First-principles data

RPBE ΔSCF on r2SCAN+rVV10 geometries predicts that a surface Ir atom (bonded to H and 9 Ir; level with the adsorbate-free surface's top heavy atom; one of 4 alike) beside reacted H2 (split into 2 × H (on Ir)) on clean Ir(111) (adsorption density 0.98 nm⁻²) (remark: other products may be lower) has an Ir 4f7/2 core-level binding energy (CLBE, Fermi-level reference, aligned to one measured peak) of 60.32 eV and an Ir 4f7/2 CLS relative to the substrate component of -0.49 eV.